With DFT (r2SCAN), we obtain for NaAl₂Ge (space group Cmcm, no. 63) a root-mean-square Fermi velocity of 7.00 10⁵ m/s and a ratio of the middle to the lowest plasma frequency of 3.5.